DFT results

BaMgSi4O10 in No. 130 by r²SCAN -> formation energy -3.08 eV per atom
(0001)-oriented NaHf3N4 surface in No. 166, slab: large by r²SCAN -> DFT-r2SCAN CO adsorption energy -0.49 eV
Ag6MgF12 in No. 148 by r²SCAN -> ρ_calc 5.58 g/cc, ΔE vs. competing phases 25 meV atom⁻¹, atomization energy per atom 3.22 eV per atom, electronic DOS g(EF) 0.34 per eV per atom
Nb3Al2C in No. 213 by r2SCAN+rVV10 -> formation energy -0.56 eV per atom
Bi14PdBr16 in No. 2 by r2SCAN+rVV10 -> ρ_calc 6.70 g/cc, ΔE vs. competing phases 17 meV atom⁻¹, atomization energy per atom 2.62 eV per atom
SrSnSe2 in No. 129 by optB86b-vdW -> formation energy -1.29 eV per atom
(0001)-oriented Mg5Ti3O8 surface in No. 187 by r²SCAN (remark: may be polar) -> surface formation energy 2.06 J/m^2
Cs2CrO4 in No. 62, neutral vacancy on the oxygen sublattice (VO), oxygen chemical potential at its upper limit by r2SCAN+U -> formation energy 3.86 eV
Ni2Ir3Zn3 in No. 123 by r²SCAN -> ρ_calc 14.46 g/cc, ΔE vs. competing phases 38 meV atom⁻¹, atomization energy per atom 4.54 eV per atom, electronic DOS g(EF) 0.56 per eV per atom
RbPtSb in No. 198 by r²SCAN -> bulk modulus B 48 GPa
Ga2Mo3O12 in No. 60 by r2SCAN+U -> net spin moment 0.00 μB per atom
BaCu2CdO4 in No. 121, face: (0 0 1) by a learned potential, on slabs that it relaxed and DFT didn't -> ⟨γ⟩_Wulff (MLIP-relaxed slabs, not DFT-relaxed) 0.94 J/m^2, Wulff area fraction of the main facet family from slabs relaxed with a machine-learning potential but not with DFT 50 %, flatness of the Wulff construction from slabs optimized with a machine-learned interatomic potential and not with DFT 1.16, elongation of the Wulff construction from slabs optimized with a machine learning interatomic potential but not with DFT 1, sphericity of the equilibrium crystal shape from slabs relaxed with a machine-learning potential rather than DFT 0.95, {001} contribution to the surface area of the equilibrium crystal shape (ECS), from slabs optimized with an ML potential rather than DFT 0.00 %